First-principles data

Pb2ZrTiO6 [R3m]
functional: r2SCAN meta-GGA
remark: doubtful: it includes the strain energy of another functional's geometry
ΔE relative to I4mm: -0.68 meV per atom